Y2CoZn [P4/mmm] by LDA -> magnetic moment 0.00 μB/atom